When Cd$_{2}$CuCa(010) surface in #63 is calculated with r2SCAN, the surface energy is 0.7 J/m².